First-principles data

formula; symmetry; case; method; remark; result
Ta2Si; I4/mcm; +1.6% uniaxial strain along [110]; vdW-DF3-opt1; -; "density of electronic states g(E) within roughly 0.2 eV on either side of the Fermi level 0.580 states/eV per atom; E_strained − E_unstrained 3.523 meV/atom; tension-positive uniaxial stress 4.537 GPa"
Sc2TaC2 (scandium tantalum carbide); C2/c; -; r2SCAN-L; -; density of electronic states g(E) within roughly 0.2 eV on either side of the Fermi level 0.381 states/eV per atom
Cu2GeS3; Imm2; external pressure of 5 GPa; LDA; -; density of electronic states g(E) within roughly 0.2 eV on either side of the Fermi level 0.068 states/eV per atom
AsSSc3Se; Imm2; (001)-plane biaxial strain: -0.5%; HSE12s; -; density of electronic states g(E) within roughly 0.2 eV on either side of the Fermi level 0.361 states/eV per atom
Fe4NiGa2; R-3m; -; LDA; -; "density of electronic states g(E) within roughly 0.2 eV on either side of the Fermi level 0.459 states/eV per atom; electron spin polarization in an energy window around E_F 16.65 %; highest spin moment of any atom 2.135 μB"
AgTlO2 (silver thallium oxide); R-3m; -; r2SCAN; -; "density of electronic states g(E) within roughly 0.2 eV on either side of the Fermi level 0.227 states/eV per atom; Fermi velocity averaged over the Fermi surface 2.094 10⁵ m/s; isotropic shear modulus μ (Hill approximation) 18.98 GPa; Young's modulus (Voigt–Reuss–Hill average) 53.69 GPa; second-order elastic constant C11 128.6 GPa; second-order elastic constant C12 72.56 GPa"
BaSrPt2Zn3 intermetallic; Cm; lattice fixed to that of BaSrPt2Al3; HSE06; -; density of electronic states g(E) within roughly 0.2 eV on either side of the Fermi level 0.441 states/eV per atom
Lu2FeIn intermetallic; P4/mmm; lattice fixed to that of Sc2FeIn; OFR2; -; "density of electronic states g(E) within roughly 0.2 eV on either side of the Fermi level 0.406 states/eV per atom; Fermi velocity averaged over the Fermi surface 4.798 10⁵ m/s"
BaCa2Cd; Cmcm; -; PBEsol; -; "density of electronic states g(E) within roughly 0.2 eV on either side of the Fermi level 1.174 states/eV per atom; isotropic shear modulus μ (Hill approximation) 8.53 GPa; Young's modulus (Voigt–Reuss–Hill average) 22.30 GPa; VRH Poisson's ratio 0.307; polycrystalline P-wave velocity 2.950 km/s; transverse elastic wave velocity in the polycrystal 1.556 km/s"
Pt3Cu5; P4mm; on the lattice of Ni3Cu5; r2SCAN; -; density of electronic states g(E) within roughly 0.2 eV on either side of the Fermi level 0.419 states/eV per atom
Hf2ZrO (hafnium zirconium oxide); Cc; -; LDA; -; density of electronic states g(E) within roughly 0.2 eV on either side of the Fermi level 0.354 states/eV per atom
Ir3Cu intermetallic; I4/mmm; -; LDA; -; "density of electronic states g(E) within roughly 0.2 eV on either side of the Fermi level 0.977 states/eV per atom; Fermi velocity averaged over the Fermi surface 4.032 10⁵ m/s"
SSe3Sn3Te2; P3m1; -; r2SCAN+D3(BJ); -; density of electronic states g(E) within roughly 0.2 eV on either side of the Fermi level 0.200 states/eV per atom
Cr3Au5 intermetallic; Cmmm; -; r2SCAN; not the ground state; "density of electronic states g(E) within roughly 0.2 eV on either side of the Fermi level 0.458 states/eV per atom; electron spin polarization in an energy window around E_F 31.58 %; highest spin moment of any atom 3.928 μB"
Ti2TaC (titanium tantalum carbide); P6_3/mmc; external pressure of 20 GPa; rev-vdW-DF2; -; density of electronic states g(E) within roughly 0.2 eV on either side of the Fermi level 0.827 states/eV per atom
LuPt2Ni intermetallic; P4/mmm; -; PBEsol; -; "density of electronic states g(E) within roughly 0.2 eV on either side of the Fermi level 0.768 states/eV per atom; Fermi velocity averaged over the Fermi surface 3.064 10⁵ m/s; electron spin polarization in an energy window around E_F -34.07 %; highest spin moment of any atom 0.341 μB"
KS (potassium sulfide); P6_3/mmc; starting from the wurtzite structure; r2SCAN; -; "density of electronic states g(E) within roughly 0.2 eV on either side of the Fermi level 3.362 states/eV per atom; Fermi velocity averaged over the Fermi surface 0.696 10⁵ m/s; E − E(P-62m) 805.0 meV/atom"
NbNiNO; P4/nmm; -; HSE06; -; density of electronic states g(E) within roughly 0.2 eV on either side of the Fermi level 0.092 states/eV per atom
Co2CuNi2Al5 intermetallic; Amm2; -; r2SCAN; -; density of electronic states g(E) within roughly 0.2 eV on either side of the Fermi level 0.420 states/eV per atom
UCoGa5; P4/mmm; +1% uniaxial strain along [001]; PBEsol+SOC; -; "density of electronic states g(E) within roughly 0.2 eV on either side of the Fermi level 0.854 states/eV per atom; E_strained − E_unstrained 0.963 meV/atom; tension-positive uniaxial stress 1.728 GPa"
AsCa2PPbSn; P4mm; -; HISS; -; density of electronic states g(E) within roughly 0.2 eV on either side of the Fermi level 0.194 states/eV per atom
NbSn2S5Se; P3m1; -2.25% uniaxial strain along [11-20], other dimensions held; rev-vdW-DF2; -; "density of electronic states g(E) within roughly 0.2 eV on either side of the Fermi level 0.265 states/eV per atom; E_strained − E_unstrained 5.058 meV/atom; tension-positive uniaxial stress -3.217 GPa"
Sc2FeGa4Ge2 (scandium iron gallium germanide); I4/mmm; -; r2SCAN; -; "density of electronic states g(E) within roughly 0.2 eV on either side of the Fermi level 0.359 states/eV per atom; isotropic shear modulus μ (Hill approximation) 49.02 GPa; Young's modulus (Voigt–Reuss–Hill average) 126.1 GPa; second-order elastic constant C11 171.6 GPa; second-order elastic constant C12 40.78 GPa; second-order elastic constant C13 71.18 GPa"
Hf2Al intermetallic; Cmcm; -; r2SCAN; -; density of electronic states g(E) within roughly 0.2 eV on either side of the Fermi level 0.729 states/eV per atom
fluorite-type PtSn2; Fm-3m; (111)-plane biaxial strain: +1.5%; LDA+SOC; -; "density of electronic states g(E) within roughly 0.2 eV on either side of the Fermi level 0.390 states/eV per atom; Fermi velocity averaged over the Fermi surface 7.965 10⁵ m/s"
TaNi2Zn3; P4/mmm; -; HSE06; -; density of electronic states g(E) within roughly 0.2 eV on either side of the Fermi level 0.349 states/eV per atom
Ni4SnSb; P4mm; +1.5% shear strain between [001] and [110]; r2SCAN; -; "density of electronic states g(E) within roughly 0.2 eV on either side of the Fermi level 0.661 states/eV per atom; E_strained − E_unstrained 0.447 meV/atom; shear stress component 0.654 GPa"
VFePdNi intermetallic; P2/m; -; optB88-vdW; -; "density of electronic states g(E) within roughly 0.2 eV on either side of the Fermi level 1.012 states/eV per atom; Fermi velocity averaged over the Fermi surface 2.635 10⁵ m/s; electron spin polarization in an energy window around E_F -8.42 %; highest spin moment of any atom 2.344 μB"
B3N2As; Fmm2; -; rev-vdW-DF2; -; density of electronic states g(E) within roughly 0.2 eV on either side of the Fermi level 0.145 states/eV per atom
Ba3Zn2Pb2Si2 (barium zinc lead silicide); Cm; -; r2SCAN+SOC; -; density of electronic states g(E) within roughly 0.2 eV on either side of the Fermi level 0.247 states/eV per atom
ZrW2TiC4 (zirconium tungsten titanium carbide); C2/m; +2.4% biaxial strain parallel to (001), zero out-of-plane strain; r2SCAN; -; "density of electronic states g(E) within roughly 0.2 eV on either side of the Fermi level 0.332 states/eV per atom; E_strained − E_unstrained 28.06 meV/atom; direction-averaged in-plane stress σ_ip (positive for tension) 16.17 GPa"
Gd2B3C2; Cmmm; +0.75% uniaxial strain along [001]; r2SCAN+SOC; -; "density of electronic states g(E) within roughly 0.2 eV on either side of the Fermi level 0.260 states/eV per atom; highest spin moment of any atom 6.797 μB; largest single-atom μ_orb (magnitude) 0.008 μB"